Simulation summary

* hydroxylated anatase TiO2(001) at a terminal OH coverage of 4.7 nm⁻², surface Ti atom (bonded to 5 O, and to Cl of the adsorbate; 1.6 Å below the adsorbate-free surface's top heavy atom; one of 3 alike) beside intact adsorbed ZrCl4, coverage 0.78 × 10¹⁴ cm⁻²: PBEsol ΔSCF on r2SCAN+rVV10 geometries (remark: its lab check passed, but had no case like this; the real surface's full reconstruction is left out; less sure, as electrons probably drifted into a level that the hole pulls down; less sure for a transition metal in a compound) core-level Ti 2p3/2 binding-energy shift (relative to the substrate's own line) -0.16 eV
* bare TiN(100), surface Ti atom (bonded to 5 N, and to C of the adsorbate; 0.2 Å above the adsorbate-free surface's top heavy atom) beside the adsorbed product of the step AlMe2Cl → AlMeCl* + Me*, coverage 0.86 per nm²: PBEsol ΔSCF on r2SCAN+rVV10 geometries (remark: its lab check passed, but had no case like this; the program warned about the relaxation's electronic state; the product may have lower forms) core-level Ti 2p3/2 binding-energy shift (relative to the substrate's own line) 0.29 eV